Calculated properties

RPBE run on Ti at the Ru(0001)/N-terminated wurtzite AlN(000-1) coincidence interface, one solute atom per 0.76 nm², matched at 4:3 surface cells, rotated by 30°, AlN strained by 0.5% and 0.5% (remark: the same calculation in r2SCAN missed its lab check; an idealized interface, with no sites tried inside the AlN; includes a transfer of charge that parted faces wouldn't have) finished: Rice-Wang change in cleavage work per impurity atom (negative when embrittling), impurity left on the AlN side of the cleaved interface = -2.87 eV
RPBE//rev-vdW-DF2 run on CH3Cl(ads) → CH3(ads) + Cl(ads) on Al-terminated γ-TiAl(110) (remark: not checked against measurements) finished: energy change of the surface reaction, each species adsorbed on its own = -1.20 eV
LDA run on antiparallel BL SnS2 in the AbC AcB → AbC BaC sliding transition, at +2% biaxial strain, sites lettered from the bottom, anions in capitals (remark: not checked against measurements) finished: in-plane lattice parameter a constrained to the monolayer value with the stated strain applied = 3.692 Å, electrostatic potential step change (top − bottom, in vacuum) = -79.5 mV, switchable 2D polarization (half the absolute change in out-of-plane dipole moment per unit area) = 0.352 pC/m, barrier height along the sliding path = 26.38 meV per unit cell, areal sliding energy barrier = 2.236 meV/Å^2, maximum interlayer shear stress = 539 MPa
B2GP-PLYP-D3(BJ)//ωB97X-D3(BJ) run on gas-phase ion-pair formation e⁻ + AlH2(vinyl) → AlH2⁺ + C2H3⁻ + e⁻ (remark: not checked against measurements) finished: 0 K thermochemical limit for the reaction = 10.34 eV